Simulation summary

Formula	System	Functional	Remark	Result
wurtzite-structure AlN containing 16.7 at.% zinc and 16.7 at.% silicon relative to total cations	zero external stress, random alloy modelled by one Al32Zn8Si8N48 SQS	r2SCAN+rVV10	-	mean basal-plane Born effective charge of Al (⊥ c) 2.59 e; mean transverse (Born) effective charge Z*T of Al for displacement and polarization along c 2.73 e; mean basal-plane Born effective charge of Zn (⊥ c) 1.79 e; mean transverse (Born) effective charge Z*T of Zn for displacement and polarization along c 1.91 e; mean basal-plane Born effective charge of Si (⊥ c) 3.13 e; mean transverse (Born) effective charge Z*T of Si for displacement and polarization along c 3.21 e
wurtzite AlN in which Be replaces 2.08% of the cations and O replaces 2.08% of the anions	zero external stress, random alloy modelled by one Al47BeN47O SQS	r2SCAN+rVV10	-	mean basal-plane Born effective charge of Al (⊥ c) 2.53 e; mean transverse (Born) effective charge Z*T of Al for displacement and polarization along c 2.68 e; mean basal-plane Born effective charge of Be (⊥ c) 1.70 e; mean transverse (Born) effective charge Z*T of Be for displacement and polarization along c 1.93 e; mean basal-plane Born effective charge of N (⊥ c) -2.52 e; mean transverse (Born) effective charge Z*T of N for displacement and polarization along c -2.67 e
wurtzite AlN with Ti on 2.08% of the cation sites and C on 2.08% of the anion sites	stress-free, one quasi-random Al47TiCN47 cell	r2SCAN+rVV10	-	mean basal-plane Born effective charge of Al (⊥ c) 2.54 e; mean transverse (Born) effective charge Z*T of Al for displacement and polarization along c 2.70 e; mean basal-plane Born effective charge of Ti (⊥ c) 2.71 e; mean transverse (Born) effective charge Z*T of Ti for displacement and polarization along c 3.54 e; mean basal-plane Born effective charge of N (⊥ c) -2.56 e; mean transverse (Born) effective charge Z*T of N for displacement and polarization along c -2.70 e
wurtzite Al0.75Sc0.25N doped with 16.7% Y on the cation sites	(0001) film, +1% biaxial strain, one Al28Sc12Y8N48 SQS	r2SCAN+rVV10	-	mean basal-plane Born effective charge of Al (⊥ c) 2.65 e; mean transverse (Born) effective charge Z*T of Al for displacement and polarization along c 2.75 e; mean basal-plane Born effective charge of Y (⊥ c) 3.21 e; mean transverse (Born) effective charge Z*T of Y for displacement and polarization along c 3.42 e; mean basal-plane Born effective charge of Sc (⊥ c) 3.00 e; mean transverse (Born) effective charge Z*T of Sc for displacement and polarization along c 3.34 e
wurtzite AlN with Ca on 33.3% of the cation sites and Ta on 16.7% of the cation sites	stress-free, one quasi-random Al24Ca16Ta8N48 cell	r2SCAN+rVV10	-	mean basal-plane Born effective charge of Al (⊥ c) 2.72 e; mean transverse (Born) effective charge Z*T of Al for displacement and polarization along c 2.76 e; mean basal-plane Born effective charge of Ta (⊥ c) 3.94 e; mean transverse (Born) effective charge Z*T of Ta for displacement and polarization along c 4.10 e; mean basal-plane Born effective charge of Ca (⊥ c) 2.16 e; mean transverse (Born) effective charge Z*T of Ca for displacement and polarization along c 2.28 e
polar orthorhombic (Pca21) HfO2 with Al on 12.5% of the cation sites and Nb on 12.5% of the cation sites	zero external stress, random alloy modelled by one Hf24Al4Nb4O64 SQS	r2SCAN+rVV10	-	mean Z* of Al 3.38 e; mean Z* of Hf 5.22 e; mean Z* of Nb 6.07 e; mean Z* of O -2.55 e
wurtzite-type Al0.75Sc0.25N containing Zr at 6.25% of cation sites and charge-balancing cation vacancies at 2.08% of cation sites	(0001) film, +3% biaxial strain, one Al32Sc12Zr3N48 SQS	r2SCAN+rVV10	-	mean basal-plane Born effective charge of Al (⊥ c) 2.66 e; mean transverse (Born) effective charge Z*T of Al for displacement and polarization along c 2.88 e; mean basal-plane Born effective charge of Sc (⊥ c) 2.98 e; mean transverse (Born) effective charge Z*T of Sc for displacement and polarization along c 3.51 e; mean basal-plane Born effective charge of Zr (⊥ c) 3.84 e; mean transverse (Born) effective charge Z*T of Zr for displacement and polarization along c 4.71 e
monoclinic (P21/c) HfO2 with Al on 6.25% of the cation sites and compensating vacancies on 1.56% of the O sites	clamped to the polar phase's (111) plane at -1% biaxial strain, in its own lowest orientation, one quasi-random Hf30Al2O63 cell	r2SCAN+rVV10	the monoclinic phase is strongly distorted	mean Z* of Al 3.24 e; mean Z* of Hf 5.13 e; mean Z* of O -2.54 e
wurtzite-structure AlN containing 16.7 at.% calcium and 16.7 at.% hafnium relative to total cations	(0001) film, -1% biaxial strain, one Al32Ca8Hf8N48 SQS	r2SCAN+rVV10	-	mean basal-plane Born effective charge of Al (⊥ c) 2.62 e; mean transverse (Born) effective charge Z*T of Al for displacement and polarization along c 2.73 e; mean basal-plane Born effective charge of Ca (⊥ c) 2.19 e; mean transverse (Born) effective charge Z*T of Ca for displacement and polarization along c 2.23 e; mean basal-plane Born effective charge of Hf (⊥ c) 3.50 e; mean transverse (Born) effective charge Z*T of Hf for displacement and polarization along c 3.75 e
wurtzite AlN doped with 33.3% Lu on the cation sites	(0001) film, +2% biaxial strain, one Al32Lu16N48 SQS	r2SCAN+rVV10	-	mean basal-plane Born effective charge of Al (⊥ c) 2.64 e; mean transverse (Born) effective charge Z*T of Al for displacement and polarization along c 2.78 e; mean basal-plane Born effective charge of Lu (⊥ c) 2.83 e; mean transverse (Born) effective charge Z*T of Lu for displacement and polarization along c 3.25 e; mean basal-plane Born effective charge of N (⊥ c) -2.71 e; mean transverse (Born) effective charge Z*T of N for displacement and polarization along c -2.94 e
wurtzite AlN doped with 4.17% B on the cation sites	(0001) film, -3% biaxial strain, one Al46B2N48 SQS	r2SCAN+rVV10	-	mean basal-plane Born effective charge of Al (⊥ c) 2.52 e; mean transverse (Born) effective charge Z*T of Al for displacement and polarization along c 2.66 e; mean basal-plane Born effective charge of B (⊥ c) 2.32 e; mean transverse (Born) effective charge Z*T of B for displacement and polarization along c 2.41 e; mean basal-plane Born effective charge of N (⊥ c) -2.51 e; mean transverse (Born) effective charge Z*T of N for displacement and polarization along c -2.65 e
vacancy-compensated Al-doped Hf0.5Zr0.5O2 (monoclinic, P21/c) with 12.5% Al on cation sites and 3.12% vacancies on O sites	in-plane cell vectors of the polar phase's (111) plane scaled by 0% biaxial strain, own orientation of lowest energy, one special quasi-random Hf14Zr14Al4O62 cell	r2SCAN+rVV10	the monoclinic phase is strongly distorted	mean Z* of Al 3.35 e; mean Z* of Hf 5.11 e; mean Z* of Zr 5.15 e; mean Z* of O -2.53 e
wurtzite AlN with Zn on 8.33% of the cation sites and Ta on 4.17% of the cation sites	stress-free, one quasi-random Al42Zn4Ta2N48 cell	r2SCAN+rVV10	-	mean basal-plane Born effective charge of Al (⊥ c) 2.58 e; mean transverse (Born) effective charge Z*T of Al for displacement and polarization along c 2.73 e; mean basal-plane Born effective charge of Zn (⊥ c) 1.77 e; mean transverse (Born) effective charge Z*T of Zn for displacement and polarization along c 1.88 e; mean basal-plane Born effective charge of Ta (⊥ c) 3.64 e; mean transverse (Born) effective charge Z*T of Ta for displacement and polarization along c 4.17 e
wurtzite Al0.67Sc0.33N with Ga on 8.33% of the cation sites	(0001) film at -2% biaxial strain, one quasi-random Al28Sc16Ga4N48 cell	r2SCAN+rVV10	-	mean basal-plane Born effective charge of Al (⊥ c) 2.63 e; mean transverse (Born) effective charge Z*T of Al for displacement and polarization along c 2.73 e; mean basal-plane Born effective charge of Sc (⊥ c) 3.03 e; mean transverse (Born) effective charge Z*T of Sc for displacement and polarization along c 3.17 e; mean basal-plane Born effective charge of Ga (⊥ c) 2.63 e; mean transverse (Born) effective charge Z*T of Ga for displacement and polarization along c 2.82 e
wurtzite AlN with In on 33.3% of the cation sites	(0001) film at +3% biaxial strain, one quasi-random Al32In16N48 cell	r2SCAN+rVV10	-	mean basal-plane Born effective charge of Al (⊥ c) 2.60 e; mean transverse (Born) effective charge Z*T of Al for displacement and polarization along c 2.72 e; mean basal-plane Born effective charge of In (⊥ c) 2.73 e; mean transverse (Born) effective charge Z*T of In for displacement and polarization along c 2.99 e; mean basal-plane Born effective charge of N (⊥ c) -2.64 e; mean transverse (Born) effective charge Z*T of N for displacement and polarization along c -2.81 e
wurtzite-structure AlN containing 16.7 at.% zinc and 16.7 at.% silicon relative to total cations	(0001) film, +3% biaxial strain, one Al32Zn8Si8N48 SQS	r2SCAN+rVV10	-	mean basal-plane Born effective charge of Al (⊥ c) 2.60 e; mean transverse (Born) effective charge Z*T of Al for displacement and polarization along c 2.77 e; mean basal-plane Born effective charge of Zn (⊥ c) 1.87 e; mean transverse (Born) effective charge Z*T of Zn for displacement and polarization along c 1.97 e; mean basal-plane Born effective charge of Si (⊥ c) 3.13 e; mean transverse (Born) effective charge Z*T of Si for displacement and polarization along c 3.20 e
Hf0.5Zr0.5O2:Al (Pca2₁, 6.25% cation-site substitution, 1.56% of O sites vacant for charge balance)	(001) film, -3% biaxial strain, one Hf15Zr15Al2O63 SQS	r2SCAN+rVV10	-	mean Z* of Al 3.38 e; mean Z* of Hf 5.20 e; mean Z* of Zr 5.30 e; mean Z* of O -2.61 e
wurtzite AlN with Zn on 16.7% of the cation sites and Hf on 16.7% of the cation sites	(0001) film at +2% biaxial strain, one quasi-random Al32Zn8Hf8N48 cell	r2SCAN+rVV10	-	mean basal-plane Born effective charge of Al (⊥ c) 2.64 e; mean transverse (Born) effective charge Z*T of Al for displacement and polarization along c 2.80 e; mean basal-plane Born effective charge of Zn (⊥ c) 1.88 e; mean transverse (Born) effective charge Z*T of Zn for displacement and polarization along c 1.99 e; mean basal-plane Born effective charge of Hf (⊥ c) 3.60 e; mean transverse (Born) effective charge Z*T of Hf for displacement and polarization along c 4.27 e
tetragonal HfO2:Al,Ta (P42/nmc, 6.25% Al and 6.25% Ta relative to all cations)	in-plane cell vectors of the polar phase's (001) plane scaled by -2% biaxial strain, own orientation of lowest energy, one special quasi-random Hf28Al2Ta2O64 cell	r2SCAN+rVV10	the tetragonal cell is distorted, and is tetragonal only on average	mean Z* of Al 3.25 e; mean Z* of Hf 5.14 e; mean Z* of Ta 6.12 e; mean Z* of O -2.54 e
wurtzite-structure AlN containing 16.7 at.% magnesium and 16.7 at.% silicon relative to total cations	(0001) film, +3% biaxial strain, one Al32Mg8Si8N48 SQS	r2SCAN+rVV10	-	mean basal-plane Born effective charge of Al (⊥ c) 2.57 e; mean transverse (Born) effective charge Z*T of Al for displacement and polarization along c 2.74 e; mean basal-plane Born effective charge of Mg (⊥ c) 1.83 e; mean transverse (Born) effective charge Z*T of Mg for displacement and polarization along c 2.02 e; mean basal-plane Born effective charge of Si (⊥ c) 3.10 e; mean transverse (Born) effective charge Z*T of Si for displacement and polarization along c 3.17 e
wurtzite Al0.67Sc0.33N with Zn on 4.17% of the cation sites and Hf on 4.17% of the cation sites	stress-free, one quasi-random Al28Sc16Hf2Zn2N48 cell	r2SCAN+rVV10	-	mean basal-plane Born effective charge of Al (⊥ c) 2.67 e; mean transverse (Born) effective charge Z*T of Al for displacement and polarization along c 2.78 e; mean basal-plane Born effective charge of Sc (⊥ c) 3.00 e; mean transverse (Born) effective charge Z*T of Sc for displacement and polarization along c 3.26 e; mean basal-plane Born effective charge of Hf (⊥ c) 3.58 e; mean transverse (Born) effective charge Z*T of Hf for displacement and polarization along c 4.42 e
HfO2:Al (Pca2₁, 6.25% cation-site substitution, 1.56% of O sites vacant for charge balance)	zero external stress, random alloy modelled by one Hf30Al2O63 SQS	r2SCAN+rVV10	-	mean Z* of Al 3.35 e; mean Z* of Hf 5.15 e; mean Z* of O -2.56 e
wurtzite-structure AlN containing 16.7 at.% magnesium and 8.33 at.% tantalum relative to total cations	(0001) film, 0% biaxial strain, one Al36Mg8Ta4N48 SQS	r2SCAN+rVV10	-	mean basal-plane Born effective charge of Al (⊥ c) 2.59 e; mean transverse (Born) effective charge Z*T of Al for displacement and polarization along c 2.72 e; mean basal-plane Born effective charge of Mg (⊥ c) 1.82 e; mean transverse (Born) effective charge Z*T of Mg for displacement and polarization along c 2.03 e; mean basal-plane Born effective charge of Ta (⊥ c) 3.66 e; mean transverse (Born) effective charge Z*T of Ta for displacement and polarization along c 4.24 e
B4-type AlN with 25% of its cation sites occupied by Sc, columnar dopant ordering along the c axis	no external stress, supercell composition Al36Sc12N48	r2SCAN+rVV10	-	mean basal-plane Born effective charge of Al (⊥ c) 2.61 e; mean transverse (Born) effective charge Z*T of Al for displacement and polarization along c 2.67 e; mean basal-plane Born effective charge of Sc (⊥ c) 3.02 e; mean transverse (Born) effective charge Z*T of Sc for displacement and polarization along c 3.31 e; mean basal-plane Born effective charge of N (⊥ c) -2.72 e; mean transverse (Born) effective charge Z*T of N for displacement and polarization along c -2.83 e